1. La-Zn-Ga compound La3ZnGa2 (P-3m1): r²SCAN (remark: metallic, and in good metals electrons carry most of the heat) bulk/shear modulus ratio 2.03, v_l 3.69 km/s, transverse sound velocity 2.01 km/s, average sound velocity 2.24 km/s, Θ_D 223 K, glass limit of κ_lat 0.48 W/m·K
2. lithium cerium fluoride (LiCeF5) (I41/a): r²SCAN bulk/shear modulus ratio 1.72, v_l 4.71 km/s, transverse sound velocity 2.69 km/s, average sound velocity 2.99 km/s, Θ_D 382 K, glass limit of κ_lat 1.0 W/m·K